DFT results

* LaZn₃As₃ [#12], (001) surface plane: r²SCAN work function φ 5.20 eV
* Mo₅PtGe₂ [#140], (001) surface plane: r²SCAN work function φ 4.21 eV
* HfNi [#62], (310) surface plane, no spin: r²SCAN work function φ 3.93 eV
* Nb₂Se [#129], (001) surface plane: r²SCAN work function φ 4.02 eV